Calculated properties

## thermal ALD of Rh films on a Rh(211) substrate by alternating pulses of (EtCp)Rh(CHD) and H$_{2}$O, doses: 10 Pa for 2 s then 100 Pa for 10 s, with 5 s purges, chd: 1,3-cyclohexadiene
a mean-field microkinetic model on rev-vdW-DF2 (worse than guessing on published processes) results
remark: this model missed its lab check; every site acts as a step edge in the model; the precursor already loosens a ligand as it lands; the model has no sink for the precursor's carbon, so any that stays limits growth; self-limited growth
net growth per cycle (GPC) of Rh at 300 °C: 1.8 atoms/nm²
net growth per cycle (GPC) of Rh at 400 °C: 2.1 atoms/nm²